At the LAK on r2SCAN geometries level, an O atom (bonded to 1 In and 2 Ga; 3.11 Å from the defect) at an O vacancy holding one H (charge +1; as H on metal; the missing O was bonded to 1 In, 1 Ga and 1 Zn; nearest metals Ga at 2.0 Å, In at 2.3 Å, Zn at 2.5 Å, Ga at 2.8 Å and Ga at 3.2 Å) in amorphous InGaZnO4 (remark: such values missed their lab check; a learned potential made the glass) shows a ¹⁷O quadrupole coupling C_Q (eQV_zz/h) of 3.25 MHz.